Computed values

CaCd2P2 (P-3m1), (11-20) surface, 8.6 Å film / PBE0@PBE / E_vac − E_VBM: 5.02 eV
ZrMoS₄ (zirconium molybdenum sulfide) (P6̄m2), Cl_S (next to 3 Zr), 1 out of 16 / PBE+D3(BJ) (remark: doubtful) / electronic DOS in a window of about ±0.4 eV centered on the Fermi energy: 0.273 states/eV per atom
B20 MnSi (001), 4.5 Å slab / PBE / surface energy per unit area: 2.00 J/m²
1T-LiTiS₂ (101̄0) (P3̄m1), 5.9 Å slab / PET-OMat-S (machine-learned potential) / surface energy per unit area: 0.56 J/m²
InSc₄GaN₆ (indium scandium gallium nitride) (Cmmm) / r²SCAN / a-axis lattice constant: 4.497 Å / lattice constant b: 13.45 Å / unit cell dimension c: 4.493 Å / ρ: 5.479 g/cm3 / average nearest-neighbor distance ⟨dNN⟩: 2.202 Å / In–neighbour distance averaged over the 6 closest atoms: 2.269 Å
ordered Ge₀.₅Si₀.₅O₂ (100) (Pmn2₁), 8.3 Å slab / PBE+D3(BJ) / E_vac − E_CBM: 5.80 eV
WMoS₃Se (P3m1), neutral v_S (site 1 of 3), 24-atom cell, chemical potentials of the pure elements / MACE-MPA-0 (machine-learned potential) (remark: doubtful: it includes the strain energy of another functional's geometry) / defect formation energy: 2.85 eV
cristobalite SiO₂ (100) (P4₁2₁2), 5.0 Å slab / PBEsol / E_vac − E_VBM: 8.59 eV [experiment: SiO2 (amorphous): ionisation energy 9.4 eV]
LiNbO3-type ZnSnO₃ (112̄0), 10.7 Å slab / PW91 / E_vac − E_VBM: 7.04 eV
Nb2W2Te3Se5, sheet / HSE03 (remark: doubtful: the step to a band edge, which was taken from another method's bands, may not hold here) / E_vac − E_CBM: 5.28 eV
HfO2 (P-3m1), sheet, 3 layers / LDA / E_vac − E_CBM: 3.42 eV [experiment: HfO2 (phase not stated): electron affinity 2.7 eV]
intermetallic In₂Al₅ (100) (C2/m), 13.4 Å slab / PBE (remark: doubtful: it includes the strain energy of another functional's geometry) / surface energy per unit area: 0.77 J/m²